crystal  space group  case  functional  remark  work function φ [eV]
Ca₃AuSn₃Ge₂(10-10)  P-62m, #189  thickness t = 6.5 Å  DFT (PBEsol)  doubtful  3.2
SiP  -  neutral silicon vacancy in a sheet, 64-atom host supercell  DFT-LDA  -  5.6
Zr3CoSi2  Pnma  (100) surface, 10.5 Å film  DFT-LDA  -  4.3
YAu₄Sn(1 0 1)  P4/mmm, #123  thickness t = 13.5 Å  HSE06 hybrid DFT  -  4.5
PdNi₂Al₃(1 0 1)  P4/mmm, #123  thickness t = 11.1 Å  HSE06 hybrid DFT  -  4.4
TaPd(1 0 0)  P4/nmm, #129  thickness t = 4.9 Å  MS1  -  4.1
HfTiNbSn(1 1 0)  P4mm, #99  thickness t = 7.4 Å  r2SCAN+SOC  -  4.4
BaIrPtGa₂(1 0 0)  P4/nmm, #129  thickness t = 6.6 Å  optB88-vdW  -  3.3